Simulation summary

Ti6TaPd9 (space group P2/m), no spin
functional: r2SCAN
ΔH$_{f}$: -0.56 eV/atom

TaAu$_{2}$ (space group P6$_{2}$22)
functional: PBEsol
ΔH$_{f}$: 0.00 eV/atom

KMg6AlGe3O13(OH)F (space group P-1)
functional: r2SCAN
ΔH$_{f}$: -2.57 eV/atom

double perovskite lanthanum magnesium titanate
functional: r2SCAN+U
ΔH$_{f}$: -3.62 eV/atom